Simulation summary

Within HSE06+D3(BJ), TaNbWVS$_{8}$ (Pmm2) (remark: doubtful: it includes the strain energy of another functional's geometry) is found to have an E$_{mix}$ (ref. Ta$_{2}$WVS$_{8}$ and Nb$_{2}$WVS$_{8}$, both Pmm2) of -3.869 meV per atom.